Simulation summary

compound, system, theory, Cl Bader charge q (ground state) [e]
alpha-Al2O3, "Cl_O-Cl_O associate, charge +2, atom: Cl with 3 Al at 2.11 to 2.29 Å, 1 Cl at 2.65 Å and 4 O at 2.67 to 2.72 Å, part of the defect", r²SCAN, -0.86